Relaxed structures from a DFT study of Ga on Hf's site near the interface of amorphous HfO2 on amorphous In3GaZn2O8

They can include metastable forms and reference structures, such as a clean host or a free molecule. Learned potentials proposed many of the starting structures, and made any amorphous part.

A periodic cell (Ga11Hf39In30O160Zn20, net moment 1 μB), relaxed in HSE06:
260
Lattice="11 0 0 0 11 0 0 0 26.6804" pbc="T T T"
O 4.281 5.769 0.315
In 1.683 9.221 0.26
O 5.015 0.009 0.531
O 3.449 8.277 0.715
Ga 0.852 4.044 0.772
In 9.613 1.793 0.944
O 10.492 5.349 0.889
Zn 5.028 1.861 1.096
O 0.362 7.773 1.114
O 7.017 5.29 1.409
Zn 6.893 7.373 1.373
O 7.396 9.605 1.439
O 8.844 7.326 1.614
In 9.595 9.364 1.785
O 0.599 2.577 1.948
O 0.693 10.196 1.905
In 1.887 0.923 1.968
O 1.924 5.053 1.983
In 4.843 9.495 1.954
In 3.641 6.513 2.107
Zn 7.193 0.383 2.21
In 8.877 5.237 2.344
O 3.548 2.136 2.444
Zn 5.902 4.102 2.369
Ga 0.708 6.449 2.388
O 9.212 0.374 2.469
O 6.425 2.255 2.492
O 5.367 7.602 2.743
O 9.153 3.177 2.769
O 3.109 10.39 2.938
Zn 3.017 3.803 3.285
O 2.093 7.344 3.261
O 4.603 5.014 3.425
O 5.774 10.688 3.534
O 10.485 5.933 3.647
In 1.518 9.235 3.697
Zn 4.219 0.826 3.843
O 10.244 9.083 3.887
Zn 7.727 2.404 3.95
In 10.993 3.345 3.998
O 7.891 5.613 4.242
O 0.65 1.26 4.308
In 9.924 0.104 4.509
In 5.762 6.555 4.643
In 9.216 7.37 4.65
O 1.845 3.962 4.777
O 7.997 0.664 4.948
O 7.26 8.081 4.877
In 6.621 9.926 5.313
O 3.462 1.301 5.503
O 9.805 3.667 5.647
O 7.064 3.083 5.677
O 3.817 6.892 5.668
O 1.832 9.285 5.748
Ga 8.092 4.638 5.849
In 1.517 1.097 6.247
In 2.596 5.246 6.218
O 4.728 9.7 6.322
O 6.312 5.503 6.351
O 10.63 0.011 6.527
O 9.892 7.889 6.539
Ga 3.341 8.456 6.511
Ga 4.253 0.397 6.909
In 7.622 1.416 6.942
Zn 5.51 3.592 6.873
Zn 0.292 9.151 6.967
O 7.418 10.354 7.207
O 5.562 1.565 7.405
O 3.834 4.251 7.497
O 8.807 5.287 7.457
O 1.023 5.486 7.495
In 10.571 3.95 7.663
O 2.736 0.278 7.918
O 0.843 2.225 7.919
Ga 9.156 7.019 7.937
O 9.067 2.294 8.077
Zn 6.381 6.046 8.167
O 2.828 8.096 8.252
In 10.3 0.565 8.564
O 7.55 7.541 8.748
O 6.34 4.079 8.819
O 0.475 9.749 8.859
Zn 1.484 6.705 8.976
In 7.038 9.649 9.092
Zn 2.147 1.916 9.343
O 10.418 7.004 9.289
Zn 5.429 1.314 9.412
In 4.314 4.467 9.536
In 2.618 9.773 9.525
O 5.028 10.381 9.596
O 9.039 10.034 9.741
O 7.292 1.246 9.756
In 8.02 3.341 9.76
O 10.032 4.222 9.796
O 5.278 6.422 9.83
O 3.994 2.456 9.889
O 2.672 5.645 10.26
Ga 10.505 8.787 10.251
O 10.422 1.193 10.516
O 2.325 0.438 10.741
O 1.343 8.032 10.706
Ga 9.803 5.89 10.78
In 7.009 7.045 10.99
In 3.78 7.182 11.127
O 1.662 2.96 11.189
O 8.014 5.258 11.186
O 6.675 9.075 11.183
In 8.531 0.563 11.264
O 9.172 7.649 11.321
In 10.619 3.024 11.575
O 3.586 9.144 11.558
Ga 5.181 10.126 11.555
Zn 0.754 0.374 11.822
O 8.521 2.694 11.789
In 3.569 1.921 11.914
O 4.064 4.061 12.138
In 2.048 4.773 12.12
O 10.801 9.678 12.073
O 5.445 0.9 12.231
O 10.884 5.228 12.173
O 5.402 6.758 12.549
In 1.326 8.327 12.776
Zn 8.063 4.201 12.926
O 10.863 1.522 13.145
In 9.124 8.775 13.079
O 8.129 10.714 13.086
O 2.584 6.593 13.179
Ga 4.995 5.104 13.287
O 2.673 1.023 13.578
O 5.25 9.881 13.671
O 6.435 4.171 13.874
O 10.703 7.494 13.862
O 1.243 3.934 13.971
Zn 5.894 8.062 13.984
O 7.746 7.703 14.096
Hf 6.364 0.491 14.206
Zn 3.414 10.366 14.323
O 9.251 4.541 14.439
Hf 10.985 5.588 14.369
Zn 9.783 0.716 14.643
O 2.247 8.792 14.63
Hf 1.227 2.017 14.676
O 4.318 5.337 15.016
O 5.259 2.011 15.136
Hf 3.13 7.022 15.329
O 8.051 0.674 15.386
O 0.493 10.951 15.351
Zn 8.277 6.744 15.627
O 10.478 2.396 15.67
O 4.88 8.025 15.664
Hf 5.824 3.991 15.842
O 1.472 5.955 15.817
O 2.463 2.397 16.248
O 5.866 10.827 16.161
O 9.985 5.939 16.292
O 3.141 10.754 16.27
Hf 9.379 3.826 16.431
O 7.512 2.977 16.525
O 6.87 5.592 16.472
Hf 1.385 9.775 16.658
Hf 4.332 1.277 16.854
O 7.601 8.069 17.025
O 2.495 7.881 17.245
Hf 5.764 9.049 17.168
Hf 7.782 1.022 17.342
O 10.79 8.356 17.329
O 4.616 3.458 17.365
O 0.148 4.098 17.622
Hf 0.672 6.487 17.656
O 9.461 10.802 17.651
Hf 2.053 3.355 17.936
O 5.949 1.333 18.322
O 9.246 2.197 18.286
O 8.641 4.757 18.268
Hf 9.042 8.905 18.288
Hf 6.929 6.247 18.384
O 5.284 7.479 18.439
O 4.465 9.955 18.532
O 7.204 10.099 18.504
O 1.289 10.707 18.453
O 3.383 1.903 18.69
O 2.183 5.245 18.686
O 0.936 2.148 19.14
Hf 10.501 0.628 19.234
O 6.021 4.852 19.276
O 10.669 5.869 19.399
O 8.383 7.277 19.421
Hf 3.55 8.196 19.394
Hf 5.284 3.029 19.482
Hf 10.116 3.733 19.558
O 1.457 7.756 19.66
O 9.999 9.577 19.952
Hf 2.516 0.689 20.086
Hf 5.891 10.676 20.052
O 6.897 2.604 20.526
Hf 1.469 5.824 20.631
O 4.568 1.064 20.732
O 9.866 1.996 20.741
O 3.566 6.613 20.654
O 2.691 9.712 20.724
O 8.871 4.691 20.881
Ga 9.307 6.506 20.911
O 5.043 9.027 20.905
O 0.644 0.205 20.992
O 0.595 3.976 21.009
O 4.267 3.703 21.126
Hf 0.654 9.07 21.164
O 7.334 10.573 21.369
O 2.34 1.893 21.736
O 0.002 6.997 21.728
Hf 0.37 2.114 22.116
Hf 7.572 3.621 22.076
O 8.204 7.463 22.121
Hf 4.326 5.493 22.221
O 6.323 5.257 22.301
O 2.184 5.66 22.522
Hf 3.862 9.121 22.602
Hf 8.24 9.418 22.619
Hf 4.199 2.149 22.661
O 1.92 8.521 22.773
O 10.252 9.408 22.771
O 4.202 0.017 23.108
O 6.232 2.414 23.287
O 8.95 2.522 23.329
O 4.748 7.362 23.279
O 8.535 5.071 23.4
O 3.986 4.039 23.614
O 0.631 0.65 23.734
O 0.495 3.213 23.835
Hf 7.207 6.543 23.776
Hf 1.278 6.86 23.826
O 7.253 8.622 24.189
O 8.604 10.842 24.232
O 3.262 1.813 24.579
Hf 9.76 4.067 24.595
Hf 7.553 1.655 24.676
Hf 10.503 10.229 24.682
O 10.809 5.897 24.845
O 3.695 9.186 24.832
O 6.132 0.167 24.933
O 5.686 5.736 24.982
O 2.733 6.311 25.036
O 0.576 8.488 25.223
Hf 4.134 0.086 25.264
Hf 1.223 1.844 25.298
O 8.12 3.371 25.642
Hf 3.879 4.308 25.601
O 8.264 6.373 25.6
Hf 4.438 7.368 25.58
Hf 7.303 9.836 26.03
O 10.851 0.524 26.195
O 10.661 3.045 26.241
O 9.297 9.123 26.211
O 2.192 3.483 26.305
Zn 6.843 4.698 26.253
O 5.286 3.191 26.43
Hf 9.962 7.071 26.358
O 2.374 0.286 26.506
O 6.007 8.28 26.503
O 7.952 0.862 26.635

A periodic cell (Ga11Hf39In30O160Zn20, charge -1), relaxed in HSE06:
260
Lattice="11 0 0 0 11 0 0 0 26.6804" pbc="T T T"
O 4.275 5.784 0.321
In 1.68 9.231 0.251
O 5.007 0.027 0.538
O 3.442 8.29 0.722
Ga 0.857 4.056 0.769
In 9.619 1.806 0.939
O 10.495 5.363 0.891
Zn 5.019 1.877 1.097
O 0.361 7.787 1.117
O 7.019 5.308 1.407
Zn 6.895 7.387 1.363
O 7.389 9.613 1.44
O 8.846 7.341 1.63
In 9.591 9.38 1.783
In 1.89 0.932 1.949
O 0.6 2.588 1.948
In 4.845 9.506 1.949
O 0.69 10.21 1.901
O 1.922 5.063 1.985
In 3.636 6.529 2.109
Zn 7.189 0.405 2.183
Zn 5.892 4.117 2.346
In 8.876 5.248 2.342
O 3.542 2.147 2.447
Ga 0.702 6.458 2.385
O 9.208 0.389 2.47
O 6.421 2.272 2.491
O 5.365 7.613 2.743
O 9.151 3.188 2.769
O 3.105 10.4 2.935
Zn 3.015 3.816 3.285
O 2.085 7.353 3.265
O 4.601 5.025 3.42
O 5.772 10.706 3.526
O 10.483 5.941 3.649
In 1.511 9.248 3.689
Zn 4.21 0.833 3.845
Zn 7.72 2.413 3.949
O 10.239 9.097 3.886
In 10.991 3.354 3.998
O 7.888 5.623 4.242
O 0.64 1.273 4.315
In 9.916 0.117 4.51
In 5.759 6.564 4.639
In 9.21 7.382 4.641
O 1.842 3.976 4.775
O 7.254 8.093 4.873
O 7.991 0.677 4.951
In 6.613 9.94 5.304
O 3.454 1.305 5.506
O 9.801 3.678 5.645
O 7.058 3.091 5.679
O 3.811 6.903 5.664
O 1.82 9.294 5.742
Ga 8.086 4.646 5.847
In 2.59 5.257 6.22
In 1.509 1.098 6.251
O 6.304 5.512 6.346
O 4.719 9.707 6.313
O 10.62 0.015 6.529
O 9.883 7.893 6.533
Ga 3.329 8.466 6.505
Ga 4.244 0.4 6.916
Zn 5.502 3.597 6.876
In 7.612 1.422 6.951
Zn 0.282 9.155 6.966
O 7.406 10.359 7.2
O 5.551 1.574 7.401
O 3.829 4.264 7.498
O 8.798 5.29 7.456
O 1.012 5.497 7.489
In 10.566 3.957 7.664
O 2.721 0.274 7.914
O 0.838 2.231 7.918
Ga 9.142 7.024 7.931
O 9.067 2.301 8.07
Zn 6.361 6.05 8.165
O 2.807 8.104 8.241
In 10.293 0.57 8.571
O 7.535 7.545 8.735
O 6.329 4.082 8.813
O 0.462 9.752 8.857
Zn 1.469 6.715 8.976
In 7.023 9.651 9.084
O 10.402 7.009 9.282
Zn 5.419 1.324 9.418
Zn 2.124 1.922 9.358
In 4.299 4.467 9.545
In 2.602 9.776 9.527
O 5.015 10.393 9.572
O 7.286 1.263 9.734
O 9.025 10.04 9.734
In 8.017 3.358 9.753
O 10.03 4.226 9.79
O 5.265 6.418 9.827
O 3.978 2.456 9.885
O 2.654 5.654 10.249
Ga 10.492 8.794 10.257
O 10.417 1.193 10.524
O 2.305 0.441 10.742
O 1.312 8.034 10.707
Ga 9.797 5.898 10.777
In 7.001 7.047 10.986
In 3.774 7.174 11.139
O 1.646 2.966 11.18
O 8.009 5.264 11.168
O 6.637 9.064 11.153
In 8.515 0.581 11.254
O 9.163 7.66 11.321
O 3.57 9.144 11.524
Ga 5.16 10.13 11.54
In 10.609 3.025 11.587
O 8.512 2.707 11.776
Zn 0.752 0.387 11.861
In 3.556 1.924 11.922
O 4.042 4.073 12.109
In 2.026 4.783 12.112
O 10.796 9.687 12.085
O 5.418 0.89 12.212
O 10.866 5.226 12.17
O 5.408 6.752 12.541
In 1.316 8.321 12.783
Zn 8.062 4.214 12.923
O 8.056 10.696 13.026
In 9.119 8.797 13.082
O 10.838 1.532 13.167
O 2.607 6.602 13.15
Ga 4.976 5.101 13.275
O 2.626 1.032 13.57
O 5.211 9.872 13.664
O 6.399 4.112 13.8
O 10.697 7.486 13.857
O 1.235 3.945 13.955
Zn 5.88 8.063 13.973
O 7.735 7.728 14.084
Hf 6.361 0.442 14.219
Zn 3.386 10.392 14.339
O 9.19 4.612 14.449
Hf 10.967 5.579 14.39
O 2.245 8.789 14.63
Zn 9.795 0.773 14.714
Hf 1.207 2.046 14.715
O 4.328 5.326 15.008
O 5.225 1.957 15.097
Hf 3.137 7.02 15.339
O 8.075 0.497 15.386
O 0.509 10.993 15.393
Zn 8.294 6.724 15.578
O 10.452 2.478 15.671
O 4.9 8.002 15.66
Hf 5.847 3.931 15.786
O 1.487 5.94 15.813
O 5.863 10.8 16.182
O 2.465 2.427 16.262
O 10.013 5.959 16.284
O 3.132 10.766 16.284
O 7.503 2.845 16.401
O 6.959 5.488 16.414
Hf 9.28 3.889 16.506
Hf 1.388 9.773 16.683
Hf 4.365 1.255 16.87
O 7.645 7.985 17.037
O 2.511 7.872 17.237
Hf 5.815 8.968 17.188
Hf 7.803 0.967 17.33
O 4.717 3.397 17.344
O 10.814 8.342 17.34
O 0.127 4.103 17.651
Hf 0.669 6.467 17.657
O 9.492 10.759 17.655
Hf 2.008 3.341 17.96
O 9.251 2.142 18.271
O 8.593 4.684 18.291
Hf 9.059 8.869 18.303
O 5.986 1.301 18.356
Hf 7.08 6.086 18.377
O 5.315 7.444 18.429
O 4.496 9.932 18.528
O 7.231 10.056 18.494
O 1.305 10.681 18.476
O 3.402 1.916 18.695
O 2.197 5.229 18.686
Hf 10.494 0.626 19.242
O 0.952 2.105 19.152
O 5.919 4.902 19.305
O 10.707 5.906 19.434
Hf 3.608 8.17 19.387
Hf 5.305 3.047 19.473
Hf 10.002 3.779 19.526
O 8.385 7.284 19.463
O 1.498 7.763 19.676
O 10.017 9.561 19.967
Hf 5.901 10.672 20.03
Hf 2.525 0.69 20.081
O 6.921 2.657 20.529
Hf 1.475 5.817 20.623
O 4.588 1.055 20.739
O 9.849 2.009 20.73
O 3.578 6.603 20.666
O 2.718 9.722 20.738
O 8.869 4.741 20.934
Ga 9.337 6.543 20.927
O 5.063 9.018 20.91
O 0.65 0.214 21.001
O 0.579 3.978 20.987
O 4.281 3.69 21.142
Hf 0.686 9.078 21.156
O 7.353 10.583 21.349
O 2.352 1.899 21.732
O 0.028 7.013 21.763
Hf 0.375 2.151 22.072
Hf 7.567 3.648 22.095
Hf 4.332 5.487 22.21
O 8.227 7.48 22.156
O 6.325 5.283 22.314
O 2.188 5.654 22.527
Hf 3.875 9.128 22.594
Hf 8.251 9.439 22.614
Hf 4.205 2.148 22.654
O 1.935 8.532 22.786
O 10.26 9.426 22.776
O 4.218 0.019 23.117
O 6.236 2.426 23.302
O 8.945 2.54 23.34
O 4.76 7.37 23.294
O 8.507 5.083 23.455
O 3.991 4.041 23.62
O 0.638 0.662 23.733
O 0.495 3.223 23.822
Hf 7.193 6.575 23.782
Hf 1.272 6.866 23.804
O 7.244 8.657 24.188
O 8.607 10.862 24.237
O 3.263 1.816 24.58
Hf 9.769 4.07 24.594
Hf 7.555 1.671 24.686
Hf 10.511 10.248 24.672
O 10.8 5.91 24.844
O 3.688 9.197 24.843
O 6.134 0.184 24.946
O 5.684 5.745 24.996
O 2.728 6.32 25.035
O 0.57 8.498 25.225
Hf 4.135 0.094 25.264
Hf 1.226 1.858 25.281
Hf 3.883 4.324 25.599
O 8.247 6.43 25.621
Hf 4.427 7.378 25.578
O 8.135 3.377 25.669
Hf 7.305 9.844 26.024
O 10.852 0.546 26.193
O 10.672 3.062 26.239
Zn 6.858 4.718 26.246
O 9.3 9.144 26.219
O 2.198 3.494 26.305
O 5.289 3.212 26.443
Hf 9.965 7.089 26.354
O 2.372 0.294 26.506
O 5.997 8.299 26.503
O 7.948 0.871 26.65
